When a nanosheet of WSSe (biaxially strained in plane by +1%) is calculated with r2SCAN (remark: doubtful), the VBM depth below vacuum is 5.91 eV.
We ran MS2 on a sheet of HfZrS4 and found that its VBM depth below vacuum is 6.75 eV.
We ran HSE06@PBE on a nanosheet of Sn2CO2 and found that its VBM depth below vacuum is 7.95 eV.
We ran r2SCAN on a nanosheet of Sb4Se3Te3 (biaxially strained in plane by +3%) (remark: doubtful) and found that its VBM depth below vacuum is 5.27 eV.
When a nanosheet of BiPS3 is calculated with HSE06@PBE, the VBM depth below vacuum is 6.01 eV.
We ran rSCAN on a sheet of As2S3 and found that its VBM depth below vacuum is 6.06 eV.
We ran PBEsol on a nanosheet of ZrNBr and found that its VBM depth below vacuum is 6.49 eV.
We ran PBEsol on a nanosheet of AlSe and found that its VBM depth below vacuum is 5.15 eV.
We ran r2SCAN on a nanosheet of CdI2 (biaxially strained in plane by +3%) and found that its VBM depth below vacuum is 6.88 eV.
When a sheet of WS2 (on the lattice of WSe2) is calculated with PW91, the VBM depth below vacuum is 5.53 eV.
When a nanosheet of BiSbS3 is calculated with AM05, the VBM depth below vacuum is 6.11 eV.
When a nanosheet of GeSnS2Se2 is calculated with PBEsol, the VBM depth below vacuum is 5.79 eV.